Calculated properties

Mo3Cr4 [I4/mmm], (110) surface, 10.5 Å film
functional: HISS
electronic DOS in a window of about ±0.2 eV centered on the Fermi energy: 0.524 states/eV per atom

(100) tetragonal CuPd2Sc surface [I4/mmm, No. 139], 6.0 Å thick
functional: r²SCAN+SOC
remark: doubtful
electronic DOS in a window of about ±0.2 eV centered on the Fermi energy: 0.434 states/eV per atom

(110) cubic InCuAgSc surface [F-43m, No. 216], 6.9 Å thick
functional: PBEsol
electronic DOS in a window of about ±0.2 eV centered on the Fermi energy: 0.688 states/eV per atom

(0001) rhombohedral W2Ta5 surface [R-3m, No. 166], 13.0 Å thick
functional: BEEF-vdW
electronic DOS in a window of about ±0.2 eV centered on the Fermi energy: 1.151 states/eV per atom

hexagonal ZnAuRh2Ba4 [P-6m2, No. 187]
functional: HISS
electronic DOS in a window of about ±0.2 eV centered on the Fermi energy: 0.614 states/eV per atom

RuRh2Pt6 [C2/m], (100) surface, 8.2 Å film
functional: r2SCAN
electronic DOS in a window of about ±0.2 eV centered on the Fermi energy: 1.758 states/eV per atom

Sc5CuZn4 [P4/mmm], (110) surface, 9.3 Å film
functional: HSE06
electronic DOS in a window of about ±0.2 eV centered on the Fermi energy: 0.766 states/eV per atom

(101) tetragonal NiPd5 surface [P4/mmm, No. 123], 5.3 Å thick
functional: HSE06
electronic DOS in a window of about ±0.2 eV centered on the Fermi energy: 0.432 states/eV per atom
spin polarization around the Fermi energy: -52.54 %
highest spin magnetic moment among all atomic sites: 1.293 Bohr magnetons